hydroxylated m-ZrO2(-111) at a bridging OH coverage of 4.5 nm⁻², surface O atom (bonded to H and Zr; accepting an H bond from O; 0.3 Å above the adsorbate-free surface's top heavy atom) beside intact adsorbed CO2, θ = 0.75 nm⁻²
functional: HSE06 ΔSCF on r2SCAN+rVV10 geometries
remark: its lab check passed, but had no case like this; a bond of the surface opens
O 1s core ionization energy (relative to the vacuum level of the surface with no adsorbate, calibrated using one experimental peak): 535.49 eV
O 1s chemical shift referenced to the substrate's own O 1s line: 0.86 eV

α-cristobalite SiO2(101) with 4.9 single silanols per nm², O atom (in C3H9O4Si; bonded to 2 O) of the adsorbed product of the step O-SiHMe(OEt)* + O3 → O-SiH(OEt)(OOOMe)* (earlier: SiHMe(OEt)2 binds at O-H and loses OEt as EtOH), coverage 0.61 per nm²
functional: PBEsol ΔSCF on r2SCAN+rVV10 geometries
remark: its lab check passed, but had no case like this; the product may have lower forms; less sure, as electrons probably drifted into a level that the hole pulls down
O 1s core ionization energy (relative to the vacuum level of the surface with no adsorbate, calibrated using one experimental peak): 540.49 eV
O 1s chemical shift referenced to the substrate's own O 1s line: 2.55 eV

OH-terminated m-HfO2(-111) (terminal OH: 2.3 nm⁻², bridging OH: 2.3 nm⁻²), surface O atom (bonded to Hf, and to Ta of the adsorbate; accepting an H bond from O; level with the adsorbate-free surface's top heavy atom) beside the adsorbed product of the step O-H* + Ta(NtBu)(NEt2)3 → O-Ta(NtBu)(NEt2)2* + HNEt2, θ = 0.76 nm⁻²
functional: PBEsol ΔSCF on r2SCAN+rVV10 geometries
remark: its lab check passed, but had no case like this; the product may have lower forms
O 1s core ionization energy (relative to the vacuum level of the surface with no adsorbate, calibrated using one experimental peak): 535.43 eV
O 1s chemical shift referenced to the substrate's own O 1s line: 0.09 eV

hydroxyl-terminated wurtzite ZnO(0001) with bridging OH at a surface density of 5.6 nm⁻², surface O atom (bonded to 2 H and Zn; donating an H bond to I, donating an H bond to O; 0.6 Å above the adsorbate-free surface's top heavy atom) beside reacted SiH2I2 (split into SiH2 (on O) and 2 × I (on Zn)), θ = 0.92 nm⁻²
functional: r2SCAN ΔSCF on r2SCAN+rVV10 geometries
remark: its lab check passed, but had no case like this; the slab has an unscreened polarization field; the slab's own field lowers the top's lines by roughly 0.2 eV against the substrate's; other products may be lower
O 1s core ionization energy (relative to the vacuum level of the surface with no adsorbate, calibrated using one experimental peak): 536.38 eV
O 1s chemical shift referenced to the substrate's own O 1s line: 3.11 eV
O 1s core-level shift excluding final-state screening, relative to the same line of the substrate: 1.25 eV

bare α-Al2O3(0001), surface O atom (bonded to 3 Al, and to Ti of the adsorbate; level with the adsorbate-free surface's top heavy atom; O-Al 1.80 to 2.00 Å, O-adsorbate Ti 2.17 Å) beside intact adsorbed TiI4, coverage 0.73 per nm²
functional: PBEsol ΔSCF on r2SCAN+rVV10 geometries
remark: its lab check passed, but had no case like this; partly dissociated, with a bond stretched by over 18%; at best metastable, as a reacted form is lower
O 1s core ionization energy (relative to the vacuum level of the surface with no adsorbate, calibrated using one experimental peak): 536.07 eV
O 1s chemical shift referenced to the substrate's own O 1s line: 0.60 eV

OH/Si(111) (1 ML, atop), surface O atom (bonded to H and Si, and to Zr of the adsorbate; 0.1 Å below the adsorbate-free surface's top heavy atom; one of 2 alike) beside reacted ZrCl4 (split into Cl3Zr (on O) and Cl (with no bond to the surface)), θ = 0.87 nm⁻²
functional: PBEsol ΔSCF on r2SCAN+rVV10 geometries
remark: its lab check passed, but had no case like this; an idealized termination; other products may be lower
O 1s core ionization energy (relative to the vacuum level of the surface with no adsorbate, calibrated using one experimental peak): 537.24 eV